{"compound": "MoO₂Cl₂ adsorbed on CH₃-precovered Mo(110) with 7.1 CH₃ per nm²", "system": "periodic surface cell of 1.12 square nanometres", "method": "r2SCAN+rVV10//rev-vdW-DF2", "remark": "the same calculation in rev-vdW-DF2 missed its lab check on clean surfaces; it may split as it lands", "ΔE_ads relative to the clean surface (positive = weaker adsorption) [eV]": 2.21}
{"compound": "H2 adsorbed on Ru(0001) precovered with 1.9 dmbd per nm²", "system": "1.59 nm² cell, dmbd: 2,3-dimethylbutadiene", "method": "RPBE//rev-vdW-DF2", "remark": "the same calculation in rev-vdW-DF2 missed its lab check on clean surfaces; an adsorbed state may be short-lived; it may split as it lands; the clean surface's cell may differ in width", "ΔE_ads relative to the clean surface (positive = weaker adsorption) [eV]": 0.14}